{"formula": "Rb2CuVS4", "sg": "Fddd", "case": "Ti substituting for V, 1 in 4", "xc": "DFT-PBEsol", "remark": "doubtful", "net magnetic moment of the simulation cell (spin only) [Bohr magnetons]": 0.396, "largest single-site spin moment (m_max) [Bohr magnetons]": 0.054}